DFT results

| compound | case | functional | remark | edge a of its 12-atom cell [Å] | edge b of its 12-atom cell [Å] | edge c of its 12-atom cell [Å] |
|---|---|---|---|---|---|---|
| bulk monoclinic (P21/c) HfO2 | clamped to the polar phase's lattice in its (001) plane, twofold axis a along the polar phase's long axis | r2SCAN+rVV10 | not checked against measurements | 5.221 | 5.012 | 5.230 |